{"compound": "La2SbSe", "space_group": "R-3m", "method": "vdW-DF-cx", "density of states within about 0.2 eV of the Fermi energy [states/eV per atom]": 0.440, "average v_F [10⁵ m/s]": 5.626}
{"compound": "potassium manganese fluoride", "system": "(100) thin film, approximately 9 Å thick", "method": "LDA", "remark": "not the ground state", "largest local magnetic moment (spin contribution) [μ_B]": 4.580}
{"compound": "BaGa2Si2", "space_group": "Cmcm", "method": "BEEF-vdW", "remark": "doubtful: it includes the strain energy of another functional's geometry", "formation energy from the elements [eV per atom]": -0.3}
{"compound": "Fr2PtCl6", "space_group": "Fm-3m", "system": "Se substituting for Cl, 1 in 24", "method": "PBEsol", "substitutional energy [eV]": 2.2}